DFT results

| Crystal | Space group | System | Theory | Remark | Result |
|---|---|---|---|---|---|
| monoclinic ZrO₂(1̄11), hydroxylated (4.5 bridging OH per nm²) | - | reaction O-H* + Ru(PhEt)(Et-chd) → O-Ru(Et-chd)(PhEt·H)* (Ru(PhEt)(Et-chd) = (1-ethyl-1,4-cyclohexadiene)(ethylbenzene)ruthenium), 1.33 nm² cell | optB88-vdW//r²SCAN+rVV10 | not checked against measurements | adsorbed-product state energy with respect to the isolated reactants -0.17 eV |
| 4H-SiC | P6₃mc, hexagonal | substitutional Gd on the Si site, 4H polytype, quasi-cubic (k) Si site, charge -1, no free-carrier scattering, 1e20 defects/cm³, averaged over directions | r²SCAN + T-matrix and Boltzmann transport | this method missed its lab check on dopants that give free carriers; the defect's scattering is probably a little low | loss of lattice thermal conductivity (LTC) at 300 K 69 %; excess thermal resistivity at 300 K 5.2 m K/kW |
| amorphous SiO₂ surface with an OH density of 4.1 nm⁻² | - | reaction O-[C3H9Si]* + Hf(NEtMe)4 → O-Hf(NEtMe)3* + [C3H9Si]NEtMe (Hf(NEtMe)4 = tetrakis(ethylmethylamido)hafnium) at a full inhibitor layer of (dimethylamino)trimethylsilane (bound by SiMe3(NMe2) + H* → SiC3H9* + C2H7N; 2.8 per nm²), less one molecule per cell,, 1.45 nm² cell | rev-vdW-DF2//r²SCAN+rVV10 | not checked against measurements; one patch of a glass that a learned potential made; other bonds change too; the slab has a lower form | ΔE, separated reactants → separated products -1.81 eV |
| W(110) with 3.5 F per nm² on its terrace | - | etch step *WO2 + *F → WO2F(g) (the W is an adatom, and takes F from the terrace), 1.13 nm² cell | r²SCAN+rVV10 | not checked against measurements | ΔEr for forming the adsorbed products, before they desorb -0.17 eV |
| SiF₂CH₃* → CH₃* + SiF₂* on Si-terminated C54-TiSi₂(111) | - | - | harmonic transition-state theory on rev-vdW-DF2 | this method missed its lab check on barriers | base-10 logarithm of the forward reaction rate constant in s⁻¹ at 200 °C 4.4; base-10 logarithm of the forward reaction rate constant in s⁻¹ at 300 °C 5.8; base-10 logarithm of the forward reaction rate constant in s⁻¹ at 400 °C 6.7; log10(k_rev/s⁻¹) at 300 °C, per site at unit coverages 8.7 |
| SiHMe3 adsorbed on bare Si(100), with buckled dimers (p(2×2)) | - | coverage 0.85 per nm², intact | r²SCAN+rVV10 | - | distortion energy of the surface on adsorption 0.11 eV; adsorbate strain energy (distortion/interaction analysis) 0.18 eV; interaction energy of the deformed adsorbate and surface -1.18 eV; ΔEc,nl on adsorption (nonlocal dispersion term) -0.29 eV |
| Mo(NH₃)(PF₃)* → Mo(NH₂)(PF₃)* + H* on the Mo/N-terminated β-Mo₂N(001) surface | - | - | optB88-vdW//rev-vdW-DF2 | this method puts whole depositions too far uphill | reaction energy for separately adsorbed reactants and products -1.02 eV |
| amorphous Si3N4 with 4.3 NH2 and 4.3 NH per nm² | - | etch step (*N)2(*NH)Si(NH2) + HF(g) → (*N)2SiF(NH2)···*NH2 (HF adding across the Si-N back bond (to *NH)), at the Si that starts bonded to N at 1.71, N at 1.71, N at 1.81 and N at 1.85 Å, 1.16 nm² cell | r²SCAN+rVV10 | one patch of a glass that a learned potential made; one site of one small amorphous model; the surface is metastable, as it has a lower form | highest occupied level of the slab relative to the vacuum level before reaction -4.52 eV; lowest unoccupied level of the slab relative to the vacuum level before reaction -0.78 eV; change in surface-normal dipole per cell at the TS vs. the pre-reaction surface (outward positive) -0.43 e Å; Hirshfeld atomic charge q(Si) of the reacting atom at the TS 0.55 e |
| Zr + Zr system (two neutral atoms in free space) | - | lowest electronic state found, relative to the separate atoms | scalar-relativistic r²SCAN | not checked against measurements; r2SCAN's free Zr atom has a configuration that isn't the lowest in CCSD(T) | pair interaction energy at an interatomic distance of 1.6 Å 9.030 eV; pair interaction energy at an interatomic distance of 1.8 Å 0.904 eV; pair interaction energy at an interatomic distance of 2 Å -1.924 eV; pair interaction energy at an interatomic distance of 2.2 Å -2.641 eV |
| amorphous 5:1:3 indium-gallium-zinc oxide | - | In atom (bonded to 5 O; to 6 O without the defect; 2.92 Å from the defect) at interstitial H (charge -1; as a hydroxyl; nearest metals Ga at 2.4 Å, In at 2.4 Å, In at 2.7 Å, Ga at 2.9 Å and In at 2.9 Å) | r²SCAN | such values missed their lab check, which had only other elements; a learned potential made the glass; the structure isn't a minimum in HSE06; metals trap two of the electrons, and in HSE06 such forms are almost never as stable as charge +1; includes a lasting rearrangement of the glass | ¹¹⁵In C_Q -279 MHz; η (EFG) 0.12 |
| layered hexagonal (held flat) GaN with Ca on 12.5% of the cation sites and compensating vacancies on 4.17% of the N sites | - | stress-free, one quasi-random Ga42Ca6N46 cell | DFT-LDA | not checked against measurements | unit-cell dimension a 3.358 angstrom; c-axis lattice constant 4.624 angstrom |
| bare Co(0001) | - | reaction Hf(NMe2)4 → C8H23HfN4* + H* (by C-H scission; Hf(NMe2)4 = tetrakis(dimethylamido)hafnium) at a full inhibitor layer of butanethiol (bound by BuSH → C4H9S* + ½ H2; 6.1 per nm²), 1.47 nm² cell | rev-vdW-DF2//r²SCAN+rVV10 | not checked against measurements; a surface atom is drawn up, over an unknown barrier; from a constrained structure, not a true saddle | transition-state energy relative to the separated reactants 5.00 eV; ΔE‡ (from the adsorbed state) 5.42 eV |
| RuO(tmm) adsorbed on Ru(0001) | - | tmm: trimethylenemethane | RPBE//rev-vdW-DF2 | the same calculation in rev-vdW-DF2 missed its lab check | energy of formation from Ru(s), CH₄(g), H₂O(g) and H₂(g) 5.33 eV |
| 8-formula-unit perovskite CaTiO₃ cell containing 1 Ca in place of Ti and 1 vacant O site | - | lowest arrangement found, stress-free, space group P1 | r²SCAN+rVV10 | not checked against measurements | average Ca bond length 2.414 angstrom; shortest bond distance involving calcium 2.158 angstrom; effective co-ordination number of calcium 6.8; maximum atomic displacement of Ca relative to its ideal position 0.41 angstrom; average Ti bond length 1.937 angstrom; shortest bond distance involving titanium 1.740 angstrom |
| bare Mo(110) | - | reaction EtI → C2H5* + I* (EtI = iodoethane), 1.12 nm² cell | rev-vdW-DF2//r²SCAN+rVV10 | not checked against measurements | adsorbed-product state energy with respect to the isolated reactants -3.37 eV |
| OH-terminated amorphous Al₂O₃ (7.2 OH nm⁻²) | - | surface Al atom (bonded to 5 O, and to F of the adsorbate; 2.0 Å below the adsorbate-free surface's top heavy atom) beside intact adsorbed CH3F, coverage 0.90 per nm² | HSE06 ΔSCF on r²SCAN+rVV10 geometries | its lab check passed, but had no case like this; one small patch, and a learned potential made the glass; the surface is metastable, as it has a lower form; its calibration, in a metal, may not carry over | BE(Al 2p3/2) relative to E_vac of the surface prior to adsorption (single-line experimental calibration) 80.08 eV |